Computed values

- Ge3SiO8 [Cmmm], neutral O interstitial, 24-atom cell, from the pure elements: MACE-MPA-0 (machine-learned potential) energy of formation 3.94 eV